DFT results

compound, space group, case, theory, remark, result
HfZrO4, Pc, "Sr on Hf's site next to W on Hf's site, an ordered alloy, in its lowest form at each charge", hybrid DFT (HSE06), the supercell may bias an open shell's anisotropy; not checked against measurements, "lowest principal value of the elastic dipole tensor for q = -2, E_F = E_VBM (positive = expansive) 10.6 eV; intermediate principal value of the elastic dipole tensor (positive = expansive) for charge state -2, Fermi level at the VBM 17.5 eV; largest principal elastic dipole component, q = -2, Fermi level referenced to and set at the VBM (positive sign for lattice dilation) 23.1 eV"
α-aluminum(III) oxide, -, "gallium at the aluminum position next to nitrogen at the oxygen position, energetically preferred configuration in each charge state", DD-r2SCAN, not checked against measurements, "lowest principal value of the elastic dipole tensor for q = -1, E_F = E_VBM (positive = expansive) 3.6 eV; intermediate principal value of the elastic dipole tensor (positive = expansive) for charge state -1, Fermi level at the VBM 13.0 eV; largest principal elastic dipole component, q = -1, Fermi level referenced to and set at the VBM (positive sign for lattice dilation) 14.6 eV"
w-aluminium nitride, -, "silicon at the aluminum position next to titanium at the aluminum position, energetically preferred configuration in each charge state", hybrid DFT (HSE06), not checked against measurements, "lowest principal value of the elastic dipole tensor for q = -1, E_F = E_VBM (positive = expansive) -2.6 eV; intermediate principal value of the elastic dipole tensor (positive = expansive) for charge state -1, Fermi level at the VBM 11.5 eV; largest principal elastic dipole component, q = -1, Fermi level referenced to and set at the VBM (positive sign for lattice dilation) 14.4 eV"
β-Ga2O3, C2/m, "Ca on Ga's site next to interstitial Li, in its lowest form at each charge", DD-r2SCAN, the supercell may bias an open shell's anisotropy; not checked against measurements, "lowest principal value of the elastic dipole tensor for q = +1, E_F = E_VBM (positive = expansive) 14.5 eV; intermediate principal value of the elastic dipole tensor (positive = expansive) for charge state +1, Fermi level at the VBM 23.9 eV; largest principal elastic dipole component, q = +1, Fermi level referenced to and set at the VBM (positive sign for lattice dilation) 29.7 eV"
hexagonal lanthanum sesquioxide, #164, "germanium at the lanthanum position next to nitrogen at the oxygen position, energetically preferred configuration in each charge state", DFT (r2SCAN), not checked against measurements, "lowest principal elastic dipole moment at charge 0 (positive sign: defect expands the lattice) -6.9 eV; second-largest principal component of the elastic dipole tensor for charge state 0 (positive if the defect expands the lattice) -6.7 eV; highest principal component of the elastic dipole tensor, P_max (charge state 0, positive for expansion of the host) 2.4 eV"
wurtzite gallium mononitride, #186, "fluorine at the nitrogen position next to a gallium vacancy defect, energetically preferred configuration in each charge state", DFT (r2SCAN), the spin is unsure; not checked against measurements, "lowest principal value of the elastic dipole tensor for q = +1, E_F = E_VBM (positive = expansive) 2.5 eV; intermediate principal value of the elastic dipole tensor (positive = expansive) for charge state +1, Fermi level at the VBM 5.7 eV; largest principal elastic dipole component, q = +1, Fermi level referenced to and set at the VBM (positive sign for lattice dilation) 9.5 eV"
4H-carborundum, -, "gallium at the silicon position next to antisite silicon on the carbon sublattice, energetically preferred configuration in each charge state", DFT (r2SCAN), not checked against measurements, "lowest principal elastic dipole moment at charge 0 (positive sign: defect expands the lattice) 18.1 eV; second-largest principal component of the elastic dipole tensor for charge state 0 (positive if the defect expands the lattice) 29.0 eV; highest principal component of the elastic dipole tensor, P_max (charge state 0, positive for expansion of the host) 30.1 eV"
monoclinic HfO2, P21/c, "In on Hf's site next to Ta on Hf's site, in its lowest form at each charge", DFT (r2SCAN), not checked against measurements, "lowest principal elastic dipole moment at charge 0 (positive sign: defect expands the lattice) -1.8 eV; second-largest principal component of the elastic dipole tensor for charge state 0 (positive if the defect expands the lattice) -1.5 eV; highest principal component of the elastic dipole tensor, P_max (charge state 0, positive for expansion of the host) 1.0 eV"